First-principles data

According to GGA-PBEsol, 6H-SiC [P63mc] has an energy per atom referenced to the P3m1 structure of -0.23 meV/atom.